First-principles data

| compound | space group | functional | computed band gap [eV] | measured |
|---|---|---|---|---|
| Li₁₃Mn₄(PO₄)₃P₄ | I4̄2m, no. 121 | HSE06 hybrid DFT | 1.93 | - |
| Mo₂PdCu | Pmm2, no. 25 | r2SCAN meta-GGA | 0.00 | - |
| Ti₃O₂ | I4/mmm, no. 139 | r2SCAN+U | 0.47 | - |
| LiFeSe₂ | Cm, no. 8 | HSE06 hybrid DFT | 1.75 | - |
| Bi₂Se₃ | R3̄c, no. 167 | G0W0 with spin-orbit coupling | 0.64 | Bi2Se3 (phase not stated): band gap = 0.3 eV (approximate value) |
| BTe₂O₄F₃ | Pc, no. 7 | G0W0 with spin-orbit coupling | 5.98 | - |
| BiInS₂ | P2₁/m, no. 11 | HSE06 with spin-orbit coupling | 0.00 | - |
| Mg₆ZnFe₁₇O₃₁N | P1, no. 1 | HSE06 hybrid DFT | 2.71 | - |
| TcTe₂O₆ | P4̄2₁m, no. 113 | HSE06 hybrid DFT | 2.51 | - |
| Cu₂PSe₄F | I4/mmm, no. 139 | r2SCAN+rVV10 | 0.00 | - |
| ThCN | C2/m | r2SCAN meta-GGA | 1.64 | - |
| CsMg(BF4)3 | R-3c | HSE06 hybrid DFT | 10.30 | - |
| NaMgIrH6 | F-43m | HSE06 hybrid DFT | 4.68 | - |
| TaZn | P4/nmm, no. 129 | r2SCAN meta-GGA | 0.00 | - |
| ZnNiSb₂O₅ | P1̄, no. 2 | r2SCAN+U+rVV10 | 1.58 | - |
| Mn2GaSi | I4/mmm | r2SCAN meta-GGA | 0.00 | - |
| SrCaMoO5 | P21/c | r2SCAN meta-GGA | 2.65 | - |
| YMg2O2(PO4) | P-1 | r2SCAN+rVV10 | 4.62 | - |
| LaRuSiO5 | C2/c | HSE06 hybrid DFT | 2.10 | - |
| Zr5O3 | Pmc21 | r2SCAN meta-GGA | 0.00 | - |
| AgCuFe₂Se₄ | I4̄, no. 82 | HSE06 hybrid DFT | 1.42 | - |
| Ca₂PdWO₆ | P2₁/c, no. 14 | HSE06 hybrid DFT | 2.50 | - |
| Ni₂O₃ | Fdd2, no. 43 | HSE06 hybrid DFT | 1.37 | - |
| B₂₈C₃ | P1, no. 1 | r2SCAN meta-GGA | 2.16 | - |